gas-phase silylation Co(tmeda)Cl2 + Si2H6 → Co(tmeda)(SiH3)Cl + SiH3Cl, tmeda: tetramethylethylenediamine by ωB97X-D3(BJ) -> length of the newly formed Co–Si bond in the first product 2.40 Å, Mayer's bond order for the new cobalt-silicon bond in the first-listed product 0.90, q_Co (Hirshfeld, product 1) 0.17 e, Si-Cl distance (new bond, second product) 2.05 Å, Mayer bond order between the newly bonded Si and Cl atoms in the second product 1.13, Hirshfeld charge on Si in the second product 0.34 e